Computed values

PET-OMAD-S (machine-learned potential) predicts that Sc4PtNi2Al in R-3m (-1% biaxial strain in the (0001) plane) has an average volume per atom of 17 Å³/atom.

HSE06 predicts that RbScGaF7 in Amm2 (+1.2% uniaxial strain along [001]) has a distance from rubidium to the furthest atom in its first coordination sphere of 3.317 Å and a mean transverse normal strain of -0.242 %.